[PET-MAD-S 1.6 (machine-learned potential)] α-nickel sulphide(101̄0) surface, d_slab = 11.8 Å: surface formation energy = 0.44 J/m^2